First-principles data

## AlN (F-43m), +2.4% shear strain between [001] and [110]
DFT-PBEsol results
wavenumber of the lowest-lying optical phonon at the Brillouin zone centre (negative if imaginary): 640.4 cm^-1

## Mo4CrNb3 (P4/mmm), using the Nb3TiMo4 cell parameters
DFT-PBEsol results
wavenumber of the lowest-lying optical phonon at the Brillouin zone centre (negative if imaginary): 58.95 cm^-1

## Al3BN2P2 (P-4m2), at 12 gigapascals
DFT-PBEsol results
wavenumber of the lowest-lying optical phonon at the Brillouin zone centre (negative if imaginary): 117.6 cm^-1

## GaZnNiCo (I-4m2)
hybrid DFT (HSE06) results
wavenumber of the lowest-lying optical phonon at the Brillouin zone centre (negative if imaginary): 207.1 cm^-1